DFT results

W grain-boundary diffusion in fcc Ir along the Σ5 (210)[001] symmetric tilt boundary
functional: RPBE
remark: the same calculation in r2SCAN missed its lab check
diffusion activation energy along [001], including any defect formation: 2.79 eV
diffusion activation energy along [1-20], including any defect formation: 3.00 eV
activation energy in the easiest direction minus the bulk value: -1.79 eV
Q_gb,min − Q_bulk + E_seg: -1.89 eV

F diffusion along the Σ5 (001) twist grain boundary in bcc Mo
functional: RPBE
remark: the same calculation in r2SCAN missed its lab check
diffusion activation energy along [310], including any defect formation: 0.61 eV
diffusion activation energy along [-130], including any defect formation: 0.61 eV
activation energy in the easiest direction minus the bulk value: -0.10 eV
Q_gb,min − Q_bulk + E_seg: -2.25 eV

W diffusion along the Σ11 symmetric tilt grain boundary of fcc Rh with boundary plane (113) and tilt axis [1-10]
functional: RPBE
remark: the same calculation in r2SCAN missed its lab check
diffusion activation energy along [1-10], including any defect formation: 2.47 eV
diffusion activation energy along [33-2], including any defect formation: 3.38 eV
activation energy in the easiest direction minus the bulk value: -1.44 eV
Q_gb,min − Q_bulk + E_seg: -1.44 eV

Hf diffusion along the Σ7 (21-30)[0001] symmetric tilt grain boundary in hcp Ru
functional: DFT-PBEsol
remark: the same calculation in r2SCAN missed its lab check; may depend on the cell's width
diffusion activation energy along [0001], including any defect formation: 4.07 eV
activation energy in the easiest direction minus the bulk value: -1.05 eV
Q_gb,min − Q_bulk + E_seg: -3.09 eV

diffusive transport of titanium along the Σ5[001](210) symmetric tilt GB in tungsten (bcc)
functional: DFT-r2SCAN
remark: this method missed its lab check
diffusion activation energy along [001], including any defect formation: 3.00 eV
diffusion activation energy along [1-20], including any defect formation: 4.04 eV